formula & system & theory & remark & log10 of the permeability coefficient in mol/(m·s·Pa) at infinite dilution and 200 °C, median over 5 simulation cells & log10 of the permeability coefficient in mol/(m·s·Pa) at infinite dilution and 400 °C, median over 5 simulation cells \\
\hline
a-As2Se3 & one HF molecule & transition-state theory on r2SCAN on r2SCAN+rVV10 geometries & not checked against measurements; a learned potential made the glass; uncertain by an order of magnitude or more; a real film may be far more permeable; in some cells a lower path may be missing, or the gas only turns or shifts at the saddle & -18.8 & -17.5 \\